Calculated properties

Crystal, Space group, System, Functional, Principal ¹⁴N hyperfine value (smallest in size) [MHz], Principal ¹⁴N hyperfine value (middle in size) [MHz], Principal ¹⁴N hyperfine value (largest in size) [MHz], Core-polarization part of the isotropic ¹⁴N hyperfine coupling [MHz]
wurtzite gallium(III) nitride, P63mc, "substitutional aluminum impurity at the gallium site neighboring a gallium vacancy (AlGa–VGa), charge -1, spin 1, about C1 symmetry, nucleus: N with 3 Ga at 1.86 to 1.87 Å, 3.47 Å from the atom with the most spin", HSE06, 2.27, 2.52, 7.79, -1.85
β-trisilicon tetranitride, -, "oxygen interstitial (O_i), charge +1, spin 1/2, about C1 symmetry, nucleus: N with 3 Si at 1.70 to 1.75 Å, 3.29 Å from the atom with the most spin", HSE06, 3.16, 3.18, 6.57, -0.93
w-aluminium nitride, -, "antisite aluminum on the nitrogen sublattice (AlN), charge +1, spin 3/2, about C3v symmetry, nucleus: N with 4 Al at 1.86 to 1.91 Å, 3.19 Å from the atom with the most spin, mean of 6 alike", HSE06, 4.22, 4.24, 7.37, -0.88